Simulation summary

According to r²SCAN+DMFT on the frontier bands at 600 K, paramagnetic, K2MnO4 (C2/m) (bands: r2scan, kelvin: 600) has a paramagnetic gap from DMFT on the frontier bands of 4.3 eV and a screened local moment along a single axis in paramagnetic frontier-band DMFT of 1 μB.
According to r²SCAN+DMFT on the frontier bands at 600 K, paramagnetic, perovskite KCoF3 (Pm-3m) (bands: r2scan, kelvin: 600) has a paramagnetic gap from DMFT on the frontier bands of 6.3 eV and a screened local moment along a single axis in paramagnetic frontier-band DMFT of 3 μB.
According to PBEsol+DMFT on the frontier bands at 600 K, paramagnetic, MoCl3 (P63/mcm) (kelvin: 600) has a paramagnetic gap from DMFT on the frontier bands of 2.0 eV, a screened local moment along a single axis in paramagnetic frontier-band DMFT of 2.9 μB and an instantaneous local moment √⟨m_z²⟩ from DMFT for the frontier bands of 2.95 μB.
According to r²SCAN+DMFT on the frontier bands at 600 K, paramagnetic, Cu2O4V (I41/amd) (bands: r2scan, kelvin: 600) has a paramagnetic gap from DMFT on the frontier bands of 0.0 eV.
According to r²SCAN+DMFT on the frontier bands at 600 K, paramagnetic, AgF6K2 (C2/m) (bands: r2scan, kelvin: 600) has a paramagnetic gap from DMFT on the frontier bands of 4.2 eV, a screened local moment along a single axis in paramagnetic frontier-band DMFT of 1 μB and an instantaneous local moment √⟨m_z²⟩ from DMFT for the frontier bands of 1 μB.